Calculated properties

| compound | space group | system | functional | result |
|---|---|---|---|---|
| CaSc9ZrO15(BO3) | P6_3/m | - | DFT-r2SCAN | largest eigenvalue of κ_lat (r2SCAN, phonon BTE, T = 300 K) 3.55 W/m·K |
| Ag3In2GaSe6 | C2 | - | DFT-r2SCAN | largest eigenvalue of κ_lat (r2SCAN, phonon BTE, T = 300 K) 0.70 W/m·K |
| Ga2Si2O7 | P2_1/c | - | DFT-r2SCAN | largest eigenvalue of κ_lat (r2SCAN, phonon BTE, T = 300 K) 11.45 W/m·K |
| LiMgInO3 | Imm2 | - | DFT-r2SCAN | largest eigenvalue of κ_lat (r2SCAN, phonon BTE, T = 300 K) 9.32 W/m·K; lattice thermal conductivity enhancement on isotopic purification at 300 K (r2SCAN) 0.31 % |
| CuMg2GaSe4 | I-42m | - | DFT-r2SCAN | largest eigenvalue of κ_lat (r2SCAN, phonon BTE, T = 300 K) 5.88 W/m·K |
| SrGa2Sb2 | P2/m | - | DFT-r2SCAN | largest eigenvalue of κ_lat (r2SCAN, phonon BTE, T = 300 K) 4.46 W/m·K |
| CuAl2Se3I | P1 | temperature: 300 | DFT-r2SCAN | largest eigenvalue of κ_lat (r2SCAN, phonon BTE, T = 300 K) 2.18 W/m·K; average lattice thermal conductivity κ_L at 300 K without isotope scattering (Boltzmann transport equation, r2SCAN) 1.74 W/m·K; four-phonon scattering fraction for heat-carrying modes at 300 K from the Boltzmann transport equation with r2SCAN 27.1 %; r2SCAN BTE mean free path Λ_50 at 50% thermal conductivity accumulation at 300 K 38.0 nm; κ_lat along the a axis at 300 K from the phonon Boltzmann equation in r2SCAN 1.55 W/m·K; BTE-calculated b-direction phonon thermal conductivity κ_ph at 300 K in r2SCAN 1.67 W/m·K |
| Na2CdTeS | P3m1 | - | DFT-r2SCAN | largest eigenvalue of κ_lat (r2SCAN, phonon BTE, T = 300 K) 1.17 W/m·K |
| CdSb2 | I4_122 | - | r²SCAN+rVV10 | largest eigenvalue of κ_lat (r2SCAN, phonon BTE, T = 300 K) 2.53 W/m·K |
| Ca2B2O5 | P2_1/c | - | DFT-r2SCAN | largest eigenvalue of κ_lat (r2SCAN, phonon BTE, T = 300 K) 4.53 W/m·K |
| MgHg2Te3 | Cc | - | DFT-r2SCAN | largest eigenvalue of κ_lat (r2SCAN, phonon BTE, T = 300 K) 0.62 W/m·K |
| Li2Mg3Si2 | R3m | - | DFT-r2SCAN | largest eigenvalue of κ_lat (r2SCAN, phonon BTE, T = 300 K) 3.58 W/m·K |
| Mg4ZnO5 | I4/m | temperature: 300 | DFT-r2SCAN | largest eigenvalue of κ_lat (r2SCAN, phonon BTE, T = 300 K) 18.69 W/m·K; average lattice thermal conductivity κ_L at 300 K without isotope scattering (Boltzmann transport equation, r2SCAN) 19.30 W/m·K; four-phonon scattering fraction for heat-carrying modes at 300 K from the Boltzmann transport equation with r2SCAN 7.0 %; r2SCAN BTE mean free path Λ_50 at 50% thermal conductivity accumulation at 300 K 109.7 nm; κ_lat along the a axis at 300 K from the phonon Boltzmann equation in r2SCAN 18.69 W/m·K; BTE-calculated b-direction phonon thermal conductivity κ_ph at 300 K in r2SCAN 18.69 W/m·K |
| Rb2Pb4O7 | P-1 | - | DFT-r2SCAN | largest eigenvalue of κ_lat (r2SCAN, phonon BTE, T = 300 K) 3.00 W/m·K |
| Nd3ScO6 | R-3 | - | DFT-r2SCAN | largest eigenvalue of κ_lat (r2SCAN, phonon BTE, T = 300 K) 8.69 W/m·K |
| ZnIn2SnO6 | R3 | - | DFT-r2SCAN | largest eigenvalue of κ_lat (r2SCAN, phonon BTE, T = 300 K) 7.10 W/m·K |